Computed values

Crystal, Symmetry, Method, Calculated lowest direct bandgap [eV]
Ga4P3As, Amm2, HSE06@PBE, 2.120